[r2SCAN ΔSCF on r2SCAN+rVV10 geometries] pristine (101) facet of anatase TiO2, N atom (in C2H6N; bonded to 2 C, and to Ti of the surface; one of 2 alike) of the adsorbed product of the step Hf(NMe2)3* → Hf(NMe2)2* + NMe2* (earlier: Hf(NMe2)4 dissociates at its bond to NMe2), surface coverage 0.86 nm⁻² (remark: its lab check passed, but had no case like this; the product may have lower forms): BE(N 1s) relative to E_vac of the surface prior to adsorption (single-line experimental calibration) = 403.24 eV
[HISS] an O vacancy with added S near the interface of amorphous Al2O3 on amorphous SiO2, 0.6 Å into the amorphous Al2O3 from interface 1 (remark: one site in one model; the glass itself may hold the carrier; includes a wider rearrangement of the stack; its depth differs with its charge; the same calculation in HSE06 missed its lab check): thermodynamic transition level ε(+3/+2) relative to the valence band maximum of amorphous Al2O3 = 0.89 eV
[PBEsol on HSE06 geometries] α-quartz silica, As at the Si position next to Sn at the Si position, charge 0, spin 1/2, about C1 symmetry, nucleus: As with 4 O at 1.74 to 1.83 Å, part of the defect and with the most spin (remark: this charge is never the stable one): ⁷⁵As nuclear quadrupole coupling constant = -75.1 MHz, Voronoi atomic spin population ρ = 0.396 electrons
[HSE06] alpha-alumina, N at the O position, total magnetic moment 1 μB for q = +2 and 0 μB for q = +1 (remark: the spin is unsure; such values missed their lab check): Franck–Condon shift dFC in charge state +2, from the geometry of charge state +1 = 1.62 eV, SHR in charge state +2, from the geometry of charge state +1 = 23, effective phonon energy ħΩ in charge state +2, along the +2/+1 configuration coordinate = 63 meV, Franck–Condon shift dFC in charge state +1, from the geometry of charge state +2 = 1.83 eV, SHR in charge state +1, from the geometry of charge state +2 = 26, effective phonon energy ħΩ in charge state +1, along the +2/+1 configuration coordinate = 63 meV